When gaseous GaH2Me (name: dihydrido(methyl)gallium) is calculated with ωB97M-V without VV10//ωB97X-D3(BJ), the magnitude of the dipole moment is 0.67 D.
When F on O's site in a stack of amorphous Al2O3 between W(110) electrodes (1.9 Å from the electrode's outer plane at interface 1, at a site bonded to 1 Al + 3 W, 8.8×10¹³ per cm²) is calculated with hybrid DFT (HSE06) (remark: one site in one model; not checked against measurements), the formation energy at the metal gate Fermi level, chemical potentials from F2 and O2 molecules is 0.04 eV.